Within DFT-LDA, B3 C2 Hf2 Nb4 (C2) is found to have an average DOS within approximately ±0.4 eV of the Fermi level of 0.371 states/eV per atom. S-site Sb (next to 3 Ta) in S2 Se2 Ta1 W1 (P3m1) (1 in 8) was studied in PBE+D3(BJ), where its average DOS within approximately ±0.4 eV of the Fermi level equals 0.359 states/eV per atom. As substituting for Sn (site 2 of 4) in AgAuNi4Sn4 (Pm) (25% As) was studied in GGA-PBEsol, where its average DOS within approximately ±0.4 eV of the Fermi level equals 0.393 states/eV per atom. Ge1 Se4 Sn1 (P-3m1) was studied in PBE+rVV10L (remark: doubtful), where its average DOS within approximately ±0.4 eV of the Fermi level equals 0.244 states/eV per atom. Within optB88-vdW, B-site C in B1 Rh3 Sc1 (R-3m) (1 in 7) is found to have an average DOS within approximately ±0.4 eV of the Fermi level of 0.508 states/eV per atom. Within GGA-PBEsol, Ti-site vanadium (site 1 of 2) in N5 Ti4 Zr4 (P-4m2) (1 in 8) is found to have an average DOS within approximately ±0.4 eV of the Fermi level of 0.593 states/eV per atom, a spin polarization around the Fermi energy of 0.41 %, a net spin magnetisation per cell of 0.738 μ_B and a maximum atom-resolved spin moment of 0.595 μ_B. A neutral S-site vacancy (site 1 of 6) in Hf1 Nb1 S6 Sn1 (P3m1) (36-atom cell) was studied in r²SCAN, where its average DOS within approximately ±0.4 eV of the Fermi level equals 0.246 states/eV per atom. Within DFT-LDA, Sb substituting for Sn (site 6 of 6) in Sn3Ge5 (Pm) (16.7% Sb) is found to have an average DOS within approximately ±0.4 eV of the Fermi level of 0.260 states/eV per atom.